Bi2 O9 Ra4 in #2; DFT-r2SCAN; O2 release energy: 1.80 eV per molecule; first-step weight loss due to O2 release: 1.1 %
As1 Co8 O28 P7 in #1; r2SCAN+U (remark: the crystal is unstable); O2 release energy: 2.60 eV per molecule
Ac1 Fe1 O6 Pa1 Sr1 in #7; r2SCAN+U (remark: the crystal is unstable); O2 release energy: 3.18 eV per molecule
Cl3 O3 P1 Sn1 in #2; DFT-r2SCAN (remark: the crystal is unstable); O2 release energy: 5.24 eV per molecule
BaBi2O6 in P-31m; DFT-r2SCAN; O2 release energy: 0.28 eV per molecule; first-step weight loss due to O2 release: 1.8 %
cobalt(III) phosphate in #62; r2SCAN+U (remark: the crystal is unstable); O2 release energy: -1.28 eV per molecule
Bi2 O11 Ra6 in #82; DFT-r2SCAN; O2 release energy: 2.70 eV per molecule; first-step weight loss due to O2 release: 0.8 %
åkermanite-type Sr2FeSi2O7; r2SCAN+U; O2 release energy: 6.00 eV per molecule; first-step weight loss due to O2 release: 4.0 %
Ba3 O9 Re2 in #5; DFT-HSE06 (remark: the crystal is unstable); O2 release energy: 4.12 eV per molecule